DFT results

r²SCAN0 gives cubic aluminium nitride (AlN) (F$\bar{4}$3m) a TO(Γ) frequency of 680 cm^-1. Experiment gives it a zone-centre TO phonon of 655 cm⁻¹ (zincblende). MS2 gives c-boron nitride a TO(Γ) frequency of 1085 cm^-1. Experiment gives BN (F-43m) a zone-centre TO phonon of 130.9 meV (zincblende). DFT-r2SCAN predicts that orthorhombic tritantalum pentanitride (Ta$_{3}$N$_{5}$) (Cmcm) (remark: the highest polar mode's) has a TO(Γ) frequency of 853 cm^-1. HSEsol predicts that tetragonal yttrium orthophosphate (remark: the highest polar mode's) has a TO(Γ) frequency of 1090 cm^-1.